Calculations on In4NPAs2 [R3m] (-4.5% uniaxial strain along [0001]) with DFT (PBE) yield a near-Fermi-level density of states (DOS, window half-width ≈ 0.2 eV) of 0.080 states/eV per atom, an E_strain of 15.76 meV per atom and an applied uniaxial stress (σ > 0 for tension) of -4.321 GPa.
Calculations on ZrTi2 [P6/mmm] (+0.5% biaxial strain in the (0001) plane) with DFT (PBEsol) yield a strain perpendicular to the (0001) plane of -0.320 %.
Calculations on an isolated sheet of WSSe (biaxial in-plane strain ε = -2.4%) with DFT (PBE) yield an E_strain of 18.80 meV per atom and an average in-plane stress (tensile positive) of -4.322 N/m.
Calculations on TiWRu2 [P4/mmm] (biaxially strained by -3% in the (001) plane) with PET-OMAD-S (machine-learned potential) yield an E_strain of 27.07 meV per atom and an average in-plane stress (tensile positive) of -10.10 GPa.
Calculations on BaSrTiSnO6 [Pmmm] (biaxially strained by +1.2% in the (100) plane) with DFT-LDA yield a calculated Eg of 2.7 eV.
With DFT (PBEsol), we obtain for Hf2Mo3C5 [R-3m] (under biaxial strain of +3% in the (0001) plane, other dimensions fixed) a calculated Eg of 0.0 eV.
Calculations on TiSi [Cmmm] with DFT (PBEsol) yield a volume of 14 Å^3/atom.
With MACE-MPA-0 (machine-learned potential), we obtain for Zr3Si3N8 [C2] a ΔEf of -1.1 eV atom⁻¹.
Calculations on ordered AlP0.25Sb0.75 [P-4m2] with HSE06@PBE yield a calculated Eg of 1.4 eV.
Calculations on Sc2TiO5 [Cmc2_1] with DFT (PBE) yield a calculated minimum vertical band gap of 3.277 eV.
Calculations on Sr2TiNbO6 [P4/mmm] with DFT (PBEsol) yield a cell length a of 3.959 Å, a c of 7.923 Å, a crystallographic density Dx of 5.510 g/cm3 and an average nearest-neighbor distance ⟨dNN⟩ of 2.124 Å.
Calculations on rock-salt SnSb with DFT-LDA yield a compression modulus of 63 GPa.
Calculations on HgMgS2 [P63mc] with DFT (PBEsol) yield a lowest ω_opt(Γ) (< 0 if imaginary) of 22.24 cm-1.
Calculations on EuZnSn [Immm] with LDA (VWN) yield a net spin moment of 2.3 μB per atom.
Calculations on CaMg2Bi2 [P-3m1] (+0.5% biaxial strain in the (0001) plane) with DFT (PBEsol) (remark: without LO-TO splitting) yield a highest phonon wavenumber at q = 0 (without LO–TO splitting) of 232 cm-1.
With DFT (PBEsol), we obtain for ZrNbMo2N4 [P2/m] (biaxially strained by -1.5% in the (001) plane) a volume of 10 Å^3/atom.